Formula	System	Functional	Remark	Distance from O to its nearest bonded Zr neighbour [Å]	O-Zr bond length (max) [Å]	O–Si(ads) bond length [Å]
ZrO2(-111) (monoclinic, clean surface)	surface O atom (bonded to 2 Zr, and to Si of the adsorbate; 0.1 Å above the adsorbate-free surface's top heavy atom) beside reacted SiBr4 (split into Br3Si (on O and Zr) and Br (on Zr)), coverage 0.75 per nm²	r²SCAN+rVV10	other products may be lower	2.23	2.29	1.59